Simulation summary

Task: estimate the PBEsol result for Ba2IrCu in R3m (-0.75% biaxial strain in the (0001) plane).
Answer: volume 33.1 Å³/atom

Q: What does HSEsol give for SrScIn in P4/nmm?
A: The volume is 31.5 Å³/atom.